DFT results

ScNi<sub>2</sub>Si (space group P6<sub>3</sub>/mmc), neutral Si interstitial (Si<sub>i</sub>), 32-atom cell, from the pure elements by r2SCAN => defect formation energy 0.05 eV